Calculated properties

compound	space group	functional	result
tetragonal CsSn<sub>4</sub>O<sub>8</sub>	I4/m	r2SCAN	mean Bader atomic volume of cesium 30.9 Å^3; mean Bader atomic volume of tin 11.2 Å^3; mean Bader atomic volume of oxygen 14.5 Å^3
tetragonal NaInPo<sub>2</sub>	I4/mcm	r2SCAN+rVV10	density-of-states mass of conduction electrons 0.19 m0; effective DOS N<sub>c</sub> (T = 300 K) 2.1e+18 cm^-3; energy of the next conduction band above the lowest one 2.06 eV; hole effective mass m<sub>p</sub>* 0.61 m0; hole DOS mass m<sub>dh</sub> 1.7 m0; effective valence band density of states (300 K) 5.5e+19 cm^-3